Computed values

r²SCAN run on 2 H at a regular As–As bond near the interface of Al2O3 on In0.5Ga0.5As(001) with an As-terminated surface, in In0.5Ga0.5As, 1.2 Å from the lower As-terminated In0.5Ga0.5As(001)/Al2O3 interface (no. 2) (remark: one site in one model; one charge is only metastable; the same calculation in HSE06 missed its lab check) finished: thermodynamic charge-state transition energy (+1/0) from the valence band top of In0.5Ga0.5As = -0.69 eV